First-principles data

Q: What does r2SCAN give for Ag2BiInS4 [P2/m]?
A: The formation energy is -0.41 eV per atom.

Q: What does r2SCAN give for Ti2In5 [P4/mbm, no. 127]?
A: The formation energy is -0.25 eV per atom.

Task: estimate the r²SCAN+rVV10 result for KYI3 [P63/m, no. 176].
Answer: formation energy -1.50 eV per atom

Q: What does r²SCAN+rVV10 give for CaIn4I2Br4 [P4/mnc, no. 128]?
A: The formation energy is -1.03 eV per atom.

Task: estimate the r2SCAN result for BaO (barium oxide) [R3m, no. 160].
Answer: formation energy -2.73 eV per atom
When BaO (Fm-3m) is measured, the formation enthalpy is -553.5 kJ/mol.

Task: estimate the HSE06 result for xenotime yttrium phosphate [I41/amd, no. 141].
Answer: formation energy -3.19 eV per atom

Task: estimate the r2SCAN result for Li2IrSb [F-43m, no. 216].
Answer: formation energy -0.48 eV per atom

Task: estimate the r²SCAN+U result for YAc2CoO6 [R-3].
Answer: formation energy -3.15 eV per atom

Task: estimate the r2SCAN result for calcite-type gallium borate.
Answer: formation energy -2.34 eV per atom

Q: What does r2SCAN give for Hf3HgB4 [P-6m2, no. 187]?
A: The formation energy is -0.84 eV per atom.

Q: What does optB86b-vdW give for Na2Ca2N [R-3m]?
A: The formation energy is -0.54 eV per atom.

Q: What does r2SCAN give for γ-silver sulfide iodide?
A: The formation energy is -0.17 eV per atom.

Q: What does r2SCAN give for NaSrPd2H4 [P4/mmm, no. 123]?
A: The formation energy is -0.45 eV per atom.

Q: What does r2SCAN give for RbSn3SbTe5 [Cm, no. 8]?
A: The formation energy is -0.35 eV per atom.

Q: What does r2SCAN give for spinel zinc aluminum selenide?
A: The formation energy is -0.95 eV per atom.

Task: estimate the r2SCAN result for Li3Pd2Ag [P-3m1, no. 164].
Answer: formation energy -0.30 eV per atom

Task: estimate the r2SCAN result for LiTbRh2P2 [P-3m1, no. 164].
Answer: formation energy -1.14 eV per atom

Q: What does PBEsol give for Ba2Pt [P-3m1, no. 164]?
A: The formation energy is -0.60 eV per atom.

Task: estimate the r2SCAN result for PrPd2Ag7 [P4/mmm, no. 123].
Answer: formation energy -0.23 eV per atom

Task: estimate the PBEsol result for LaNi2B2C (lanthanum nickel borocarbide) [I4/mmm, no. 139].
Answer: formation energy -0.47 eV per atom

Task: estimate the LDA result for TaSeS [R3m, no. 160].
Answer: formation energy -1.00 eV per atom

Q: What does r2SCAN give for BaAl2ThO6 [P4/mmm, no. 123]?
A: The formation energy is -3.50 eV per atom.

Task: estimate the r2SCAN result for Na11Li(PO4)4 [P-421c].
Answer: formation energy -2.38 eV per atom

Q: What does HSE06+D3 give for BiInTeSe2 [R3m, no. 160]?
A: The formation energy is -0.47 eV per atom.

Q: What does r²SCAN+rVV10 give for Ba3WO5Cl2 [Amm2]?
A: The formation energy is -2.97 eV per atom.

Q: What does r2SCAN give for Y5In3 [I4/mcm, no. 140]?
A: The formation energy is -0.56 eV per atom.

Task: estimate the PBE result for Ba4Ag3 [I-43d, no. 220].
Answer: formation energy -0.22 eV per atom

Q: What does r²SCAN+rVV10 give for tetragonal BiOBr [P4/nmm]?
A: The formation energy is -1.29 eV per atom.
In experiments on it, the formation enthalpy is -297 kJ/mol.

Q: What does r2SCAN give for LaBiO2Cl2 [P4/nmm, no. 129]?
A: The formation energy is -2.45 eV per atom.

Task: estimate the r2SCAN result for PbLaOF3 [R3m, no. 160].
Answer: formation energy -3.34 eV per atom

Q: What does r²SCAN+U give for hureaulite (Mn5(HPO4)2(PO4)2·4H2O)?
A: The formation energy is -1.94 eV per atom.

Q: What does r²SCAN+rVV10 give for KBi2 [Fd-3m, no. 227]?
A: The formation energy is -0.36 eV per atom.